First-principles data

Crystal; Case; Method; Remark; Harmonic frequency [1/cm]
α-quartz SiO2(10-10) covered with vicinal silanols at a density of 7.6 nm⁻²; band of the Si-O stretch of OH bonded to Si (one mode per cell) at the reacting site before the step O-H* + SiMe3(NMe2) → O-SiMe3* + HNMe2, slab model with a cell area of 1.3 nm²; PBEsol; "such values missed their lab check in r2SCAN+rVV10; less sure, as it couples to atoms that were held"; 889